When the etch reaction ZrF4(s) + CH3COOH(g) → ZrF3(CH3COO)(g) + HF(g) of bulk ZrF$_4$ crystal (C2/c) is calculated with r2SCAN+rVV10, the energy change of the overall reaction per etched atom is 2.69 eV.
We ran RPBE//r2SCAN+rVV10 on the reaction Hf* + 4 F* + 4 HNMe2(g) → Hf vacancy + Hf(NMe2)4(g) + 4 HF(g) at a top Hf atom (originally bonded to 6 F; already out on the surface, 6.3 Å from its lattice site) on HfO$_2$($\bar{1}$11) (monoclinic, fluorinated surface, 18.3 F/nm²) (in a rebuilt form of the surface, 1.31 nm² cell) (remark: r2SCAN+rVV10 missed its lab check on which materials etch; the surface has many rebuilt forms, and lower ones may exist; the surface is metastable, as it has a lower form) and found that its energy change of the overall reaction per etched atom is 6.12 eV.
When the reaction Al* + 3 F* + 3 H2(g) → Al vacancy + AlH3(g) + 3 HF(g) at a top Al atom (originally bonded to 6 F) on α-AlF$_3$(01$\bar{1}$2), six-coordinated site (1.92 nm² cell) is calculated with rev-vdW-DF2//r2SCAN+rVV10 (remark: r2SCAN+rVV10 missed its lab check on which materials etch), the energy change of the overall reaction per etched atom is 9.92 eV.
We ran rev-vdW-DF2//r2SCAN+rVV10 on the reaction La* + 3 Cl* + 3 HNMe2(g) → La vacancy + La(NMe2)3(g) + 3 HCl(g) at a top La atom (originally bonded to 8 Cl) on (10$\bar{1}$0) LaCl$_3$ (1.96 nm² cell) (remark: r2SCAN+rVV10 missed its lab check on which materials etch) and found that its energy change of the overall reaction per etched atom is 8.62 eV.